Simulation summary

crystal; space group; system; functional; remark; result
amorphous GeO2; -; one triplet O2 molecule, at one cell's lowest site, centred 2.76 Å from the nearest atom of the undisturbed glass, closest contact O to O 2.87 Å, at rest; r²SCAN+rVV10; "a learned potential made the glass; the search can miss sites where the gas takes an electron or reacts"; "rigid-host harmonic ω_max of the guest 1640 cm-1; 2nd highest harmonic normal-mode frequency of the gas species with the glass network fixed 130 cm-1; 3rd highest harmonic frequency from the guest-only partial Hessian 100 cm-1; 4th largest harmonic wavenumber of the guest species with the host immobilized 90 cm-1; 5th largest harmonic wavenumber of the guest species with the host immobilized 70 cm-1"
TiB2; P6/mmm; Au migration by the vacancy mechanism, on Ti's site, paired with a vacancy of Ti; r²SCAN; -; "Q_B(Au, TS) from Bader charge analysis -0.33 e; local magnetic moment on Au in the transition state 0 μB; transition-state relaxation volume 10.4 Å^3; shortest Au–B separation in the transition-state geometry 2.25 Å; shortest Au–Ti separation in the transition-state geometry 2.64 Å"
loss of one Cl atom from adsorbed Al(CH₃)₂Cl₂ to the Al/Ru-terminated RuAl(110) surface, leaving Al(CH₃)₂Cl* and Cl*; -; -; r²SCAN+rVV10//rev-vdW-DF2; "the same calculation in rev-vdW-DF2 missed its lab check; a bond is so stretched that an adsorbate may be little more than its pieces; no saddle was found on the path; the slab's lower magnetic state isn't used; further bonds break past the saddle; the top lies below the separated reactants or products"; peak energy of the proposed reaction pathway with respect to the adsorbed reactant -0.05 eV
amorphous In-Zn-O with In:Zn = 5:1; -; "In atom (bonded to 5 O; 2.86 Å from the defect) at interstitial H (charge -1; as H on metal; nearest metals In at 1.9 Å, In at 2.0 Å, In at 2.9 Å, Zn at 3.1 Å and Zn at 3.4 Å)"; r²SCAN; "such values missed their lab check, which had only other elements; a learned potential made the glass; usually not the lowest form at this charge"; "¹¹⁵In C_Q 275 MHz; η_Q 0.55"
the first transition state in the aqueous cleavage of the Si-O bond of Si(OH)3-OH by H2PO4⁻; -; "3 further explicit waters, etchant at 1 mol/L, associative path; at this point: Si-O forms"; B3LYP-D4/C-PCM; -; "Si–O_LG distance (LG: leaving group) 1.661 Å; magnitude of the imaginary frequency ν‡ 132 cm-1; Si-O distance (forming bond) 2.177 Å; attack angle relative to the bond to the leaving group 81 deg"
adsorbate-free Ir(111); -; "C atom (in C5H5Mg; bonded to H, 2 C and Mg; one of 5 alike) of reacted MgCp2 (split into C5H5Mg (on Ir) and C5H5 (on Ir)), adsorbate coverage of 0.98 per nm²"; PBEsol ΔSCF on r²SCAN+rVV10 geometries; "not checked against measurements; other products may be lower; a charge-transfer final state, so the main line may lie higher"; core-level C 1s binding-energy shift (relative to C bonded to H, 2 C and Mg in gaseous MgCp2, after adding the adsorbate-free surface's work function) -0.32 eV
the aqueous oxidation of the Si-As bond of SiH2(OH)-AsH2 (a cluster model of arsenic-doped silicon) by H2O2 with F⁻; -; 3 further explicit waters, etchant at 1 mol/L, its parts already together, multistep oxidation; ωB97M-V/SMD//B3LYP-D4; "this method missed its lab check; the change with temperature is unreliable"; "ΔG‡ at 80 °C (maximum rise in G from the reactants or any prior minimum) 79.6 kJ/mol; log10 k (Eyring, per bond, k in s⁻¹, 80 °C, 1 M preassociated etchant) 1.1"
second intermediate in the aqueous cleavage of the Si-O bond of Si(OSiH3)(OH)2-OH (a cluster model of SiO2) by F⁻ with NH4⁺; -; "3 further explicit waters, etchant at 1 mol/L, its parts already together, associative path; at this point: adduct"; ωB97M-V/SMD//B3LYP-D4; -; "Wiberg bond order between the central Si and the leaving O 0.41; charge of the central Si in Knizia's intrinsic atomic orbital scheme 1.92 e; IAO charge q(O) of the leaving atom -0.75 e; Wiberg bond index (WBI) for the new Si-F bond 0.50"